Formula & Space group & System & Method & Remark & Result \\
\hline
monoclinic Mg₄CdZnO₆ & C2/m, No. 12 & V_Zn×, 48-atom cell, from the pure elements & SevenNet-l3i5 (machine-learned potential) & - & E_f 3.4 eV \\
tetragonal LaPt₂ZnSi(100) surface & P4/nmm, No. 129 & 6.3 Å film & DFT (PBEsol) & - & work function 3.8 eV \\
cubic Hf₂Ru₆C & Fm3̄m, No. 225 & - & DFT (PBEsol) & - & atomic volume 14 Å3/atom \\
SrMgIn2Al & I-4m2 & neutral Sr-on-In antisite, 25-atom cell, from the pure elements & r2SCAN meta-GGA & - & E_f 2.6 eV \\
Cs3PtO4 & I4/mmm & N substituting for O, 1 in 16 & DFT-LDA & doubtful: it includes the strain energy of another functional's geometry & substitution energy E_sub 3.2 eV \\
TiCoNiZn & I-4m2 & (100) surface, 3.8 Å film & r2SCAN meta-GGA & - & DOS near E_F (about ±0.2 eV) 0.856 states/eV per atom \\
monoclinic Ta₂Se₃(110) surface & P2₁/m, No. 11 & 8.9 Å film & HSE06 hybrid DFT & - & theoretical energy gap 0.5 eV \\
tetragonal WPt₅Zn₄(110) surface & P4/mmm, No. 123 & 3.9 Å film & DFT (PBEsol) & - & E_surf 2.1 J/m² \\
rhombohedral Yb₉Si₁₄Ge & R3, No. 146 & - & HSEsol & - & DOS near E_F (about ±0.4 eV) 0.382 states/eV per atom \\
CrCo2Ge & Fm-3m & (110) surface, 4.0 Å film & WC & doubtful: it includes the strain energy of another functional's geometry & E_surf 2.3 J/m² \\
orthorhombic CoNiB & Fdd2, No. 43 & - & PBEsol+SOC & - & DOS near E_F (about ±0.4 eV) 0.888 states/eV per atom \\
β-Cr₂N & - & W_Cr, 1 in 18 & DFT (PBEsol) & - & substitution energy E_sub 0.7 eV \\
Ti5Mn4Cu & P4/mmm & (110) surface, 8.4 Å film & WC & doubtful & theoretical energy gap 0.0 eV \\
trigonal Pt₃Ni₄Ge₄ & P3m1, No. 156 & V_Pt× (14-fold site), 33-atom cell, from the pure elements & DFT (PBEsol) & - & E_f 0.9 eV \\
tetragonal AgBiF₄(101) surface & P4/mmm, No. 123 & 13.0 Å film & DFT (PBEsol) & - & electron affinity χ 4.2 eV \\
tetragonal HfZrGa₂(110) surface & I4₁md, No. 109 & 4.1 Å film & r2SCAN meta-GGA & doubtful & electron affinity χ 4.5 eV \\
tetragonal MgMnSi & P4/nmm, No. 129 & V_Si×, 24-atom cell, from the pure elements & DFT-LDA & doubtful: it includes the strain energy of another functional's geometry & E_f 2.7 eV \\
hexagonal Rh₂Al₅ & P6₃/mmc, No. 194 & - & optB88-vdW & - & DOS near E_F (about ±0.4 eV) 0.176 states/eV per atom \\
orthorhombic HfPdSi & Pnma, No. 62 & Si_Pd×, 24-atom cell, from the pure elements & optB88-vdW & doubtful: it includes the strain energy of another functional's geometry & E_f 2.1 eV \\
ureyite (NaCrSi₂O₆) & - & - & PBEsol+DMFT & - & maximum dynamically screened moment of a d shell in the paramagnetic state 2.943 μ_B; maximum equal-time d-shell moment 3.072 μ_B \\
orthorhombic Sc₂ZrNiAu₂Al₃ & Amm2, No. 38 & - & r2SCAN meta-GGA & - & DOS near E_F (about ±0.2 eV) 0.392 states/eV per atom \\
orthorhombic RuNi₃Si₈ & Fmmm, No. 69 & V_Si× (site 1 of 2), 24-atom cell, from the pure elements & optB88-vdW & doubtful: it includes the strain energy of another functional's geometry & E_f 1.2 eV \\
trigonal LiTl₂GaF₆(112̄0) surface & P3̄m1, No. 164 & 5.9 Å film & DFT-LDA & - & electron affinity χ 2.6 eV \\
orthorhombic Cd₃Zn₂Se₄Te & Imm2, No. 44 & V_Se× (next to 3 Cd and 1 Zn), 30-atom cell & r2SCAN meta-GGA & - & theoretical maximum gap around the Fermi energy 1.311 eV; theoretical HOMO-LUMO energy gap ΔE_HL 1.311 eV \\
rhombohedral YGa₃(0001) surface & R3̄m, No. 166 & 9.2 Å film & DFT (PBEsol) & - & E_surf 1.2 J/m² \\
RhGa4 & P-421c & (001) surface, 9.7 Å film & OFR2 & doubtful & DOS near E_F (about ±0.2 eV) 0.276 states/eV per atom \\
triclinic Ag₂VAsO₆ & P1̄, No. 2 & Hf_V, 1 in 4 & r2SCAN meta-GGA & - & unit-cell edge length a 6.331 Å; length of lattice vector b 6.544 Å; length of lattice vector c 7.236 Å; average bond length at the dopant site (4 nearest neighbors) 2.022 Å; relative change in mean atomic volume 3.422 % \\
tetragonal Mn₂FeAl₃ & P4/mmm, No. 123 & Ga_Al (13-fold site), 1 in 12 & PBEsol+DMFT & - & maximum dynamically screened moment of a d shell in the paramagnetic state 2.630 μ_B; maximum equal-time d-shell moment 3.019 μ_B \\
2H-SnS₂ & - & vanadium-for-Sn substitution, 1 in 9 & r2SCAN+rVV10 & doubtful: it includes the strain energy of another functional's geometry & substitution energy E_sub -0.5 eV \\
orthorhombic Co₇Pd₄Ni₅ & Pmm2, No. 25 & - & BLYP & - & DOS near E_F (about ±0.4 eV) 1.167 states/eV per atom; spin polarisation in the vicinity of the Fermi level -70.30 %; max. atomic spin moment m_s 1.787 μ_B \\
Mg6ZnAl & C2/m & neutral Mg-on-Al antisite, 32-atom cell & r2SCAN meta-GGA & - & average outward breathing displacement of the defect's nearest neighbours 0.033 Å; maximum displacement of a host atom from its unrelaxed position 0.053 Å \\
rhombohedral BaSrPBr(112̄0) surface & R3m, No. 160 & 4.5 Å film & PBEsol+D3(BJ) & - & VBM depth below vacuum 3.3 eV \\